Simulation summary

InSeS (No. 14) was studied in M05, where its computed largest eigenvalue gap in the neighborhood of the Fermi level equals 3.021 eV and its computed HOMO-LUMO gap equals 3.021 eV.
Within DFT (LDA), InGa5P4As2 (No. 21) is found to have a computed largest eigenvalue gap in the neighborhood of the Fermi level of 0.747 eV and a computed HOMO-LUMO gap of 0.747 eV.
Cd3HgZn2Se6 (No. 8) was studied in revPBE0, where its computed largest eigenvalue gap in the neighborhood of the Fermi level equals 2.221 eV and its computed HOMO-LUMO gap equals 2.221 eV.
A N-on-O substitution (site 1 of 3) in K2S2O5 (No. 11) (1/20 substitution) was studied in HSE12s, where its computed largest eigenvalue gap in the neighborhood of the Fermi level equals 2.604 eV, its computed HOMO-LUMO gap equals 2.050 eV, its total magnetization of the cell equals 1 μ_B and its maximum local spin moment equals 0.129 μ_B.